Computed values

At the rev-vdW-DF2 level, a sheet of In2TeSe in Cm (1 layer) shows an electron affinity of 4.49 eV.